Relaxed structures from a DFT study of interstitial Na at the Cd core of the Frank partial of interstitial type in CdTe (F-43m)

They can include metastable forms and reference structures, such as a clean host or a free molecule. Learned potentials proposed many of the starting structures, and made any amorphous part.

The defect in the dipole's cell (Cd312NaTe312, charge +2, net moment 1 μB), relaxed in r2SCAN:
625
Lattice="24.1519 -24.6526 0.0031 23.9229 24.6526 -0.1369 0 0 18.5481" pbc="T T T"
Te 33.355 -8.514 -0.052
Cd 36.134 -8.019 -0.074
Cd 28.048 -7.11 -0.05
Cd 38.898 -4.876 -0.079
Te 28.111 -4.256 -0.056
Cd 30.845 -3.437 -0.063
Te 38.91 -2.05 -0.065
Te 30.874 -0.54 -0.065
Cd 25.336 0.463 -0.054
Te 25.307 3.315 -0.068
Te 33.537 3.435 -0.084
Cd 28.015 4.247 -0.079
Te 41.421 5.086 -0.13
Cd 35.804 5.198 -0.063
Te 19.869 7.133 -0.07
Te 28.04 7.099 -0.094
Cd 22.59 8.01 -0.085
Te 35.951 8.005 -0.112
Cd 38.508 9.322 -0.101
Te 30.762 11.006 -0.118
Te 14.643 11.633 -0.069
Cd 17.422 12.167 -0.078
Te 17.406 15.001 -0.091
Cd 28.085 15.636 -0.122
Te 28.085 18.472 -0.131
Cd 25.487 -22.228 -0.002
Cd 27.927 -18.436 -0.024
Te 20.017 -15.7 -0.011
Te 27.926 -15.619 -0.025
Cd 30.618 -14.772 -0.024
Cd 22.655 -14.65 -0.023
Te 14.692 -12.505 0.026
Te 30.628 -11.954 -0.034
Te 22.643 -11.823 -0.025
Cd 33.398 -11.374 -0.039
Cd 17.265 -11.244 0.001
Cd 25.313 -10.847 -0.035
Te 9.511 -9.47 0.002
Te 17.367 -8.404 -0.004
Cd 12.059 -8.152 0.026
Te 25.347 -8.008 -0.041
Cd 19.945 -7.16 -0.023
Cd 6.777 -5.104 0.018
Te 19.973 -4.302 -0.025
Cd 22.645 -3.307 -0.039
Te 6.722 -2.285 0.004
Cd 4.063 -1.395 -0.004
Te 22.623 -0.45 -0.05
Cd 17.06 0.311 -0.037
Te 17.02 3.323 0.013
Cd 19.745 4.25 -0.046
Te 11.858 8.558 0.02
Cd 14.698 8.76 -0.042
Te 12.23 -5.329 0.053
Cd 36.741 -0.183 0.255
Cd 11.822 5.799 0.299
Te 8.086 1.556 2.016
Cd 13.677 -1.027 2.093
Te 37.44 -9.075 2.244
Te 40.265 -5.826 2.205
Cd 43.027 -5.186 2.194
Te 16.012 -4.675 2.239
Te 43.131 -2.373 2.165
Cd 40.523 -1.408 2.157
Cd 8.068 -1.242 2.233
Cd 29.473 0.456 2.248
Te 40.564 1.391 2.179
Cd 5.388 2.393 2.195
Cd 45.532 2.401 2.168
Te 29.434 3.317 2.24
Te 12.859 4.106 2.234
Cd 32.092 4.36 2.231
Te 37.411 4.607 2.207
Cd 40.02 5.783 2.207
Te 23.961 7.079 2.237
Te 32.084 7.244 2.217
Cd 26.659 8.026 2.226
Cd 34.52 8.758 2.202
Te 26.733 10.872 2.213
Te 18.652 11.067 2.242
Te 34.677 11.586 2.2
Cd 21.381 11.853 2.227
Cd 29.391 11.912 2.203
Te 21.425 14.692 2.214
Te 29.463 14.761 2.195
Cd 24.117 15.591 2.205
Cd 16.097 15.999 2.222
Cd 32.05 15.97 2.193
Te 24.122 18.425 2.191
Cd 26.774 19.414 2.191
Cd 24.149 23.222 2.186
Te 24.229 -23.262 2.289
Te 21.396 -19.446 2.317
Cd 24.027 -18.423 2.307
Te 16.033 -16.064 2.334
Te 31.924 -15.753 2.284
Te 23.965 -15.601 2.3
Cd 18.631 -14.887 2.317
Cd 26.625 -14.638 2.29
Te 34.69 -12.36 2.306
Te 18.668 -12.062 2.312
Te 26.63 -11.81 2.288
Cd 13.291 -11.724 2.345
Cd 21.282 -10.919 2.296
Cd 29.33 -10.95 2.283
Te 21.323 -8.076 2.291
Te 29.351 -8.112 2.274
Cd 15.952 -7.529 2.283
Cd 32.099 -7.414 2.265
Cd 23.992 -7.078 2.282
Te 8.233 -5.855 2.313
Te 32.122 -4.535 2.253
Te 24.041 -4.229 2.272
Cd 34.914 -4.018 2.255
Cd 18.567 -3.395 2.294
Cd 26.742 -3.312 2.265
Te 2.858 -2.403 2.333
Te 34.82 -1.033 2.274
Te 18.51 -0.511 2.288
Te 26.761 -0.456 2.257
Cd 21.21 0.471 2.266
Cd 37.782 1.831 2.319
Te 21.166 3.332 2.271
Cd 23.897 4.229 2.254
Cd 15.648 4.582 2.256
Te 5.047 5.204 2.277
Cd 7.696 6.091 2.281
Te 15.842 7.501 2.266
Cd 18.595 8.207 2.251
Cd 13.347 12.706 2.251
Te 13.431 -8.894 2.368
Cd 10.809 -4.594 2.368
Cd 10.539 9.466 2.373
Te 10.882 -1.757 2.462
Cd 36.841 -0.283 4.212
Cd 11.781 5.464 4.447
Cd 38.926 -4.884 4.51
Te 39.034 -2.071 4.45
Cd 44.408 -1.44 4.491
Te 4.013 1.441 4.495
Te 44.362 1.369 4.508
Cd 8.977 2.36 4.546
Te 33.567 3.415 4.529
Te 41.414 5.044 4.524
Cd 35.891 5.187 4.545
Te 28.04 7.1 4.545
Te 35.951 8.004 4.51
Cd 30.693 8.157 4.538
Cd 38.506 9.315 4.501
Te 22.689 10.86 4.545
Te 30.759 11.018 4.528
Cd 25.38 11.798 4.535
Cd 33.288 12.36 4.531
Te 25.441 14.641 4.523
Te 17.381 14.984 4.541
Cd 28.101 15.646 4.517
Cd 20.129 15.68 4.53
Te 20.145 18.505 4.519
Te 28.12 18.485 4.5
Cd 22.832 19.396 4.511
Te 22.877 22.227 4.495
Cd 25.518 -22.243 4.571
Te 25.302 -19.42 4.618
Cd 20.099 -18.517 4.645
Cd 27.943 -18.445 4.603
Te 20.019 -15.713 4.635
Te 27.922 -15.625 4.603
Cd 30.609 -14.773 4.585
Cd 22.652 -14.649 4.622
Te 14.706 -12.512 4.646
Te 30.626 -11.953 4.6
Te 22.641 -11.821 4.619
Cd 33.386 -11.335 4.622
Cd 17.266 -11.219 4.619
Cd 25.312 -10.846 4.611
Te 33.358 -8.487 4.593
Te 17.351 -8.379 4.601
Te 25.349 -8.006 4.604
Cd 36.147 -8.028 4.575
Cd 19.943 -7.172 4.61
Cd 28.049 -7.106 4.597
Cd 6.811 -5.073 4.614
Te 36.111 -5.141 4.577
Te 19.983 -4.314 4.593
Te 28.116 -4.251 4.587
Cd 14.698 -3.927 4.632
Cd 30.856 -3.451 4.579
Cd 22.652 -3.306 4.587
Te 6.847 -2.243 4.58
Cd 4.167 -1.377 4.623
Te 22.636 -0.45 4.575
Te 30.872 -0.544 4.57
Cd 17.108 0.408 4.616
Cd 25.349 0.464 4.575
Cd 33.495 0.522 4.579
Cd 41.734 2.254 4.603
Te 25.313 3.315 4.571
Te 16.972 3.363 4.575
Cd 19.726 4.249 4.582
Cd 28.021 4.247 4.561
Te 8.972 5.165 4.606
Te 19.869 7.132 4.571
Cd 22.591 8.008 4.559
Te 11.842 8.311 4.624
Cd 14.649 8.725 4.569
Te 14.604 11.594 4.576
Cd 17.384 12.145 4.554
Te 9.507 -9.46 4.663
Cd 12.035 -8.102 4.689
Te 14.589 -1.071 4.682
Te 12.143 -5.271 4.759
Te 11.72 1.764 4.946
Cd 11.555 -1.096 5.09
Cd 37.843 2.019 5.392
Te 35.068 -0.855 6.728
Te 40.239 -5.82 6.839
Cd 42.997 -5.176 6.834
Te 43.102 -2.36 6.803
Cd 40.489 -1.416 6.773
Te 7.681 1.398 6.812
Te 40.259 1.374 6.82
Cd 45.591 2.385 6.826
Te 37.394 4.424 6.81
Cd 39.915 5.774 6.786
Te 32.094 7.224 6.846
Cd 34.539 8.723 6.845
Te 34.688 11.552 6.845
Te 21.424 14.691 6.847
Te 29.454 14.758 6.843
Cd 24.116 15.595 6.838
Cd 32.034 15.978 6.848
Te 24.135 18.43 6.826
Cd 26.791 19.42 6.815
Cd 24.167 23.238 6.789
Te 24.299 -23.243 6.923
Te 29.203 -19.401 6.936
Cd 24.03 -18.423 6.936
Te 31.908 -15.712 6.916
Te 23.976 -15.601 6.937
Cd 18.609 -14.889 6.941
Cd 26.639 -14.639 6.928
Te 34.695 -12.404 6.915
Te 18.65 -12.06 6.94
Te 26.643 -11.808 6.926
Cd 21.268 -10.923 6.937
Cd 29.342 -10.937 6.919
Te 37.434 -9.076 6.9
Te 21.314 -8.078 6.931
Te 29.38 -8.094 6.911
Cd 15.982 -7.596 6.949
Cd 32.126 -7.353 6.908
Cd 23.983 -7.077 6.92
Te 16.099 -4.748 6.931
Te 32.179 -4.472 6.896
Te 24.029 -4.227 6.911
Cd 34.963 -3.845 6.862
Cd 18.614 -3.381 6.912
Cd 26.731 -3.312 6.904
Te 2.879 -2.393 6.923
Te 18.555 -0.504 6.91
Te 26.758 -0.457 6.896
Cd 29.476 0.443 6.904
Cd 21.241 0.476 6.895
Cd 5.077 2.444 6.893
Te 21.16 3.337 6.9
Te 29.443 3.307 6.87
Cd 23.892 4.229 6.888
Cd 32.111 4.337 6.854
Cd 7.714 6.148 6.913
Te 23.966 7.08 6.878
Te 15.818 7.49 6.904
Cd 26.664 8.024 6.867
Cd 18.59 8.205 6.888
Cd 10.542 9.401 6.914
Te 26.732 10.871 6.856
Te 18.644 11.063 6.871
Cd 21.376 11.851 6.86
Cd 29.39 11.91 6.853
Cd 13.342 12.708 6.9
Cd 16.09 16.006 6.855
Te 21.405 -19.459 6.958
Te 16.009 -16.071 6.952
Cd 13.3 -11.757 6.965
Te 13.447 -8.928 6.981
Te 8.172 -5.847 6.968
Cd 8.085 -1.413 6.969
Cd 15.91 4.537 6.966
Cd 10.701 -4.519 7.096
Te 12.984 4.726 7.103
Te 10.76 -1.75 7.61
Te 12.023 2.143 7.654
Cd 36.992 -0.019 8.735
Te 14.542 -0.912 8.818
Cd 9.228 2.526 8.811
Te 38.974 -2.073 9.056
Cd 44.422 -1.427 9.107
Te 44.229 1.385 9.09
Cd 35.805 5.069 9.123
Te 41.366 5.101 9.117
Te 35.989 7.898 9.125
Cd 38.512 9.297 9.136
Te 20.151 18.526 9.146
Cd 22.837 19.418 9.135
Te 22.891 22.251 9.109
Te 30.632 -11.947 9.24
Cd 33.401 -11.361 9.233
Cd 25.31 -10.85 9.242
Te 33.358 -8.5 9.218
Te 25.349 -8.009 9.236
Cd 36.13 -7.971 9.204
Cd 28.051 -7.11 9.228
Te 36.068 -5.074 9.209
Cd 38.896 -4.887 9.153
Te 19.974 -4.304 9.247
Te 28.114 -4.256 9.216
Cd 14.674 -3.754 9.16
Cd 30.844 -3.42 9.203
Cd 22.646 -3.307 9.233
Te 30.918 -0.534 9.195
Te 22.63 -0.45 9.223
Cd 17.059 0.309 9.238
Cd 33.647 0.399 9.152
Cd 25.346 0.461 9.217
Te 3.946 1.427 9.249
Cd 41.59 2.322 9.157
Te 25.314 3.313 9.203
Te 33.529 3.361 9.168
Cd 19.745 4.25 9.23
Cd 28.027 4.24 9.189
Te 9.057 5.265 9.222
Te 19.868 7.134 9.206
Te 28.048 7.093 9.183
Cd 22.588 8.011 9.193
Cd 30.71 8.131 9.175
Cd 14.699 8.763 9.236
Te 22.679 10.863 9.183
Te 30.767 10.996 9.167
Te 14.644 11.636 9.214
Cd 25.369 11.794 9.172
Cd 17.423 12.172 9.192
Cd 33.301 12.33 9.176
Te 25.423 14.636 9.162
Te 17.402 15.006 9.168
Cd 28.08 15.64 9.157
Cd 20.149 15.702 9.164
Te 28.081 18.475 9.15
Cd 25.476 -22.227 9.277
Te 25.286 -19.407 9.266
Cd 20.083 -18.516 9.261
Cd 27.927 -18.432 9.257
Te 20.004 -15.71 9.261
Te 27.927 -15.615 9.252
Cd 30.619 -14.766 9.251
Cd 22.643 -14.656 9.251
Te 14.694 -12.526 9.29
Te 22.64 -11.827 9.251
Cd 17.262 -11.252 9.268
Te 9.516 -9.488 9.294
Te 17.367 -8.411 9.268
Cd 12.061 -8.16 9.308
Cd 19.944 -7.163 9.25
Te 12.232 -5.336 9.331
Cd 6.771 -5.099 9.299
Te 6.715 -2.281 9.285
Cd 4.055 -1.392 9.282
Te 17.02 3.322 9.288
Te 11.86 8.559 9.297
Cd 11.826 5.801 9.574
Cd 37.724 2.091 10.152
Cd 40.503 -1.333 11.261
Te 8.092 1.558 11.289
Te 43.099 -2.338 11.419
Cd 13.676 -1.031 11.366
Cd 45.483 2.38 11.402
Cd 39.962 5.799 11.441
Te 37.443 -9.049 11.514
Te 29.368 -8.102 11.549
Cd 32.117 -7.382 11.534
Te 40.25 -5.83 11.455
Cd 42.999 -5.158 11.457
Te 16.014 -4.685 11.512
Te 32.118 -4.505 11.529
Te 24.037 -4.232 11.545
Cd 34.859 -3.801 11.491
Cd 26.738 -3.315 11.535
Cd 8.07 -1.239 11.508
Te 26.772 -0.461 11.526
Cd 29.494 0.436 11.506
Cd 21.212 0.469 11.537
Te 40.297 1.438 11.515
Cd 5.396 2.399 11.464
Te 21.168 3.33 11.544
Te 29.437 3.3 11.508
Te 12.862 4.109 11.51
Cd 23.901 4.225 11.525
Cd 32.109 4.311 11.493
Cd 15.65 4.582 11.531
Te 37.364 4.553 11.498
Te 23.962 7.076 11.511
Te 32.109 7.197 11.489
Te 15.844 7.502 11.541
Cd 26.66 8.021 11.498
Cd 18.595 8.212 11.526
Cd 34.589 8.645 11.47
Te 26.731 10.868 11.488
Te 18.65 11.073 11.515
Te 34.711 11.49 11.477
Cd 21.378 11.862 11.503
Cd 29.387 11.908 11.478
Cd 13.347 12.726 11.527
Te 21.416 14.703 11.491
Te 29.46 14.757 11.47
Cd 24.108 15.6 11.479
Cd 16.104 15.996 11.486
Cd 32.045 15.97 11.471
Te 24.108 18.435 11.464
Cd 26.761 19.42 11.466
Cd 24.113 23.223 11.461
Te 24.19 -23.258 11.558
Te 21.362 -19.461 11.59
Cd 23.999 -18.428 11.581
Te 16.013 -16.057 11.603
Te 31.928 -15.743 11.559
Te 23.956 -15.605 11.574
Cd 18.623 -14.891 11.585
Cd 26.617 -14.638 11.565
Te 34.693 -12.344 11.58
Te 18.66 -12.067 11.586
Cd 13.296 -11.756 11.615
Te 26.634 -11.809 11.563
Cd 21.276 -10.924 11.57
Cd 29.335 -10.94 11.557
Te 13.437 -8.922 11.641
Te 21.32 -8.08 11.565
Cd 15.952 -7.54 11.556
Cd 23.989 -7.082 11.556
Te 8.232 -5.856 11.589
Cd 10.809 -4.598 11.644
Cd 18.567 -3.399 11.567
Te 2.827 -2.396 11.61
Te 34.99 -0.847 11.563
Te 18.512 -0.514 11.562
Te 5.056 5.21 11.553
Cd 7.703 6.1 11.556
Cd 10.542 9.479 11.648
Te 10.881 -1.761 11.737
Cd 11.786 5.47 13.722
Cd 25.522 -22.235 13.816
Cd 36.187 -7.948 13.837
Te 36.133 -4.992 13.832
Cd 39.007 -4.87 13.803
Cd 30.823 -3.437 13.848
Te 6.838 -2.239 13.849
Te 39.346 -2.071 13.765
Cd 36.625 -1.677 13.807
Cd 44.346 -1.47 13.783
Te 22.637 -0.453 13.846
Cd 33.545 0.301 13.814
Cd 25.351 0.459 13.839
Te 4.013 1.444 13.757
Te 44.359 1.351 13.786
Cd 41.78 2.278 13.814
Cd 8.984 2.364 13.818
Na 38.524 2.721 13.806
Te 25.315 3.311 13.842
Te 33.495 3.292 13.826
Te 16.974 3.361 13.849
Cd 28.025 4.239 13.826
Te 41.332 5.057 13.807
Te 19.868 7.132 13.844
Te 28.047 7.093 13.813
Te 35.983 7.856 13.812
Cd 22.591 8.008 13.831
Cd 30.705 8.14 13.794
Cd 14.652 8.731 13.841
Cd 38.505 9.279 13.791
Te 22.686 10.861 13.816
Te 30.764 11.002 13.793
Te 14.608 11.601 13.844
Cd 25.376 11.799 13.805
Cd 17.388 12.155 13.829
Cd 33.3 12.332 13.775
Te 25.436 14.642 13.791
Te 17.378 14.995 13.818
Cd 28.094 15.648 13.786
Cd 20.123 15.706 13.804
Te 20.121 18.534 13.789
Te 28.115 18.487 13.768
Cd 22.817 19.401 13.786
Te 22.834 22.235 13.774
Te 25.303 -19.413 13.881
Cd 20.061 -18.532 13.911
Cd 27.945 -18.434 13.872
Te 19.996 -15.727 13.909
Te 27.932 -15.614 13.874
Cd 22.635 -14.662 13.895
Cd 30.619 -14.75 13.858
Te 14.699 -12.542 13.925
Te 30.649 -11.927 13.873
Te 22.633 -11.832 13.892
Cd 33.409 -11.286 13.894
Cd 17.255 -11.233 13.895
Cd 25.304 -10.856 13.883
Te 9.514 -9.485 13.924
Te 17.346 -8.39 13.876
Te 33.4 -8.431 13.864
Te 25.344 -8.016 13.877
Cd 19.938 -7.178 13.883
Cd 28.045 -7.118 13.869
Cd 6.804 -5.068 13.883
Te 19.981 -4.318 13.866
Te 28.096 -4.265 13.861
Cd 14.699 -3.934 13.903
Cd 22.65 -3.309 13.859
Cd 4.157 -1.374 13.889
Te 30.84 -0.55 13.861
Cd 17.11 0.406 13.888
Cd 19.727 4.249 13.854
Cd 35.735 5.032 13.85
Te 8.978 5.17 13.879
Te 11.845 8.318 13.897
Cd 12.037 -8.115 13.955
Te 12.146 -5.283 14.03
Te 14.592 -1.077 13.954
Te 11.726 1.766 14.219
Cd 11.56 -1.093 14.362
Cd 42.992 -5.166 16.125
Te 43.08 -2.344 16.137
Te 7.681 1.399 16.078
Te 40.239 1.415 16.12
Cd 45.638 2.394 16.082
Cd 32.094 4.33 16.136
Te 23.967 7.078 16.147
Te 32.09 7.215 16.116
Cd 26.664 8.022 16.131
Cd 34.54 8.706 16.093
Te 26.732 10.869 16.123
Te 18.644 11.065 16.145
Te 34.691 11.536 16.098
Cd 21.375 11.854 16.131
Cd 29.389 11.908 16.111
Te 21.421 14.695 16.113
Te 29.454 14.756 16.106
Cd 24.115 15.594 16.11
Cd 16.099 15.999 16.148
Cd 32.034 15.978 16.097
Te 24.134 18.429 16.091
Cd 26.791 19.419 16.085
Cd 24.16 23.233 16.056
Te 24.332 -23.245 16.176
Te 21.398 -19.459 16.212
Te 29.204 -19.398 16.203
Cd 24.027 -18.423 16.198
Te 31.91 -15.707 16.187
Te 23.975 -15.602 16.206
Cd 18.612 -14.885 16.225
Cd 26.639 -14.64 16.198
Te 34.698 -12.395 16.185
Te 18.646 -12.058 16.217
Cd 13.299 -11.763 16.241
Te 26.643 -11.81 16.197
Cd 21.266 -10.924 16.21
Cd 29.343 -10.939 16.192
Te 37.442 -9.066 16.154
Te 21.31 -8.08 16.204
Te 29.382 -8.097 16.184
Cd 15.981 -7.598 16.222
Cd 32.128 -7.359 16.189
Cd 23.979 -7.08 16.191
Te 8.172 -5.848 16.23
Te 40.241 -5.825 16.158
Te 16.098 -4.75 16.205
Te 32.153 -4.479 16.164
Te 24.022 -4.231 16.186
Cd 34.905 -3.792 16.19
Cd 18.614 -3.382 16.185
Cd 26.723 -3.317 16.179
Te 2.874 -2.395 16.19
Cd 8.085 -1.412 16.235
Te 35.088 -0.816 16.153
Te 18.555 -0.506 16.184
Te 26.74 -0.462 16.172
Cd 29.449 0.444 16.179
Cd 21.241 0.475 16.165
Cd 5.078 2.445 16.156
Te 21.16 3.336 16.172
Te 29.427 3.307 16.153
Cd 23.893 4.228 16.158
Cd 15.911 4.536 16.239
Te 37.372 4.458 16.194
Cd 39.926 5.799 16.157
Cd 7.715 6.152 16.184
Te 15.819 7.49 16.175
Cd 18.59 8.207 16.161
Cd 10.543 9.409 16.186
Cd 13.345 12.713 16.163
Te 16.003 -16.057 16.256
Te 13.447 -8.934 16.252
Cd 40.476 -1.366 16.275
Cd 10.701 -4.519 16.361
Te 12.984 4.727 16.377
Te 10.759 -1.751 16.878
Te 12.022 2.145 16.928
Cd 37.843 2.082 17.719
Te 14.542 -0.908 18.092
Cd 9.222 2.524 18.085
Cd 41.745 2.312 18.337
Te 36.077 -5.127 18.447
Cd 14.673 -3.75 18.432
Cd 44.458 -1.439 18.418
Cd 33.531 0.5 18.401
Te 44.359 1.375 18.371
Cd 30.698 8.143 18.436
Cd 25.372 11.792 18.442
Cd 33.291 12.35 18.413
Te 25.427 14.634 18.431
Cd 20.154 15.693 18.439
Te 20.165 18.516 18.418
Cd 22.851 19.405 18.412
Te 22.922 22.237 18.391
Te 25.285 -19.408 18.527
Cd 20.122 -18.501 18.538
Te 3.956 1.425 18.516
Te 9.053 5.264 18.495
Te 22.681 10.862 18.452
